Simulation summary

According to PET-OMat-S (machine-learned potential), a neutral vacancy on the selenium sublattice (V_Se) in TaMo3S7Se (space group #156) (48-atom cell, chemical potentials of the pure elements) (remark: doubtful: it includes the strain energy of another functional's geometry) has a defect formation energy of 2.59 eV.

According to HSE, a neutral V-on-Mn antisite in V6MnIn (space group Pm-3) (32-atom cell, from the pure elements) (remark: doubtful: it includes the strain energy of another functional's geometry) has a defect formation energy of -1.77 eV.

According to HSE, a neutral vacancy on the silver sublattice (V_Ag) (site 1 of 2) in Ag2MnAlS4 (space group #82) (32-atom cell, chemical potentials of the pure elements) (remark: doubtful: it includes the strain energy of another functional's geometry) has a defect formation energy of 1.79 eV.

According to PET-OMat-S (machine-learned potential), a neutral scandium-on-aluminum antisite (Sc_Al) in ScHfAl4 (space group #216) (48-atom cell, chemical potentials of the pure elements) has a defect formation energy of 1.31 eV.